Computed values

compound & space group & theory & site magnetic moment (max.) [μB] & μ_0M_s [T] & magnitude of the spin polarisation of the Fermi-level density of states [%] & min(E$_{non}$-FM) − E$_{FM}$ [meV per magnetic atom] \\
\hline
LuThMn$_{2}$C$_{2}$ & P4$_{2}$22, #93 & DFT (PBE) & 2.25 & 0.00 & 0.0 & -68 \\
K$_{2}$TiIrO$_{6}$ & Fm$\bar{3}$m, #225 & r2SCAN meta-GGA & 0.78 & 0.00 & 0.0 & -128.6 \\